Calculated properties

| formula | symmetry | theory | modulus of rigidity (G) [GPa] | Young modulus [GPa] |
|---|---|---|---|---|
| Y3CoO6 | R-3 | DFT (r2SCAN) | 62 | 165 |
| tetragonal CaCs₂H₄ | I4/mmm, #139 | r²SCAN+rVV10 | 11 | 26 |